{"compound": "4H-carborundum", "system": "carbon–magnesium complex (C_{i}–Mg_{Si}), lowest-energy configuration for each charge state", "method": "DFT (r2SCAN)", "remark": "not checked against measurements", "lowest principal value of the elastic dipole (positive if it expands the crystal) (charge -2, Fermi level at the valence band top) [eV]": 14.8, "middle principal value of the elastic dipole (positive if it expands the crystal) (charge -2, Fermi level at the valence band top) [eV]": 28.8, "highest principal value of the elastic dipole (positive if it expands the crystal) (charge -2, Fermi level at the valence band top) [eV]": 34.4}
{"compound": "monoclinic hafnium dioxide", "space_group": "P21/c", "system": "vacancy–strontium complex (VO–SrHf), lowest-energy configuration for each charge state", "method": "DFT (r2SCAN)", "remark": "not checked against measurements", "lowest principal value of the elastic dipole (positive if it expands the crystal) (charge -2, Fermi level at the valence band top) [eV]": 6.9, "middle principal value of the elastic dipole (positive if it expands the crystal) (charge -2, Fermi level at the valence band top) [eV]": 13.3, "highest principal value of the elastic dipole (positive if it expands the crystal) (charge -2, Fermi level at the valence band top) [eV]": 23.0}
{"compound": "diamond-cubic germanium", "system": "nitrogen–gallium complex (NGe–GaGe), lowest-energy configuration for each charge state", "method": "DD-r2SCAN", "lowest principal value of the elastic dipole (positive if it expands the crystal) (charge 0) [eV]": -11.9, "middle principal value of the elastic dipole (positive if it expands the crystal) (charge 0) [eV]": -11.9, "highest principal value of the elastic dipole (positive if it expands the crystal) (charge 0) [eV]": -11.6}
{"compound": "wurtzite AlN", "space_group": "P63mc", "system": "B on Al's site next to Zr on Al's site, in its lowest form at each charge", "method": "DFT (r2SCAN)", "remark": "not checked against measurements", "lowest principal value of the elastic dipole (positive if it expands the crystal) (charge 0) [eV]": -6.1, "middle principal value of the elastic dipole (positive if it expands the crystal) (charge 0) [eV]": 0.0, "highest principal value of the elastic dipole (positive if it expands the crystal) (charge 0) [eV]": 4.3}